DFT results

Compound  Space group  Theory  Result
CsTaWO$_6$  Imma, no. 74  r2SCAN+rVV10  crystal density 7.09 g/cc; energy above the convex hull of competing phases 5 meV/atom; atomization energy per atom 6.58 eV atom⁻¹
ReCo5Al4  P4/mmm  r2SCAN  crystal density 8.40 g/cc; energy above the convex hull of competing phases 41 meV/atom; atomization energy per atom 4.94 eV atom⁻¹; DOS(E$_F$) 0.38 per eV per atom